First-principles data

[r2SCAN+rVV10//rev-vdW-DF2] Cr(CH3COCHCOCH3)3 in solid form, molecular solid, P21/c, 4 f.u. per primitive cell (remark: the same calculation in rev-vdW-DF2 missed its lab check on differences between like compounds; melting and decomposition are ignored): log10 of the vapor pressure in Pa (100 °C) = -0.8, log10 of the vapor pressure in Pa (150 °C) = 1.5, log10 of the vapor pressure in Pa (200 °C) = 3.4
[HISS] diamond (carbon), substitutional Se (SeC), N↑ − N↓ equivalent to 0 μB at q = 0 and 1 μB at q = -1, higher-lying local minimum at q = 0 (remark: such barriers missed their lab check, and real ones can be far lower): classical capture barrier from the configuration-coordinate curves (electron capture at charge 0) = 0.01 eV, Marcus capture barrier (electron capture at charge 0) = 0.02 eV
[RPBE//rev-vdW-DF2] CCHCC(a) → CCCC(a) + H(a) on RuAl(110)-Al/Ru (remark: not checked against measurements): reaction energy (each species adsorbed separately) = 0.33 eV
[LAK on r2SCAN geometries] amorphous In-Ga-Zn-O (In:Ga:Zn = 2:3:1), H atom (neighbours Ga at 1.65 Å (which has 3 O), In at 1.95 Å (5 O); nearest O at 2.58 and 2.62 Å) at an O vacancy with one H 3.0 Å away (charge 0; as H on metal; the missing O was bonded to 2 In, 1 Ga and 1 Zn; the metals nearest to the vacant site are In at 1.9 Å, In at 2.0 Å, In at 2.6 Å, In at 2.9 Å and In at 3.4 Å) (remark: not checked against measurements; a learned potential made the glass; the structure isn't a minimum in HSE06; this form is never the stable one in HSE06): isotropic ¹H hyperfine coupling = 14.1 MHz, principal ¹H hyperfine value (smallest in size) = 12.5 MHz, principal ¹H hyperfine value (middle in size) = 13.0 MHz, principal ¹H hyperfine value (largest in size) = 16.8 MHz